Crystal; Space group; Method; Average volume per atom [Å^3/atom]
As4 Be2 Ca3 Cu2; #164; GGA-PBEsol; 18.6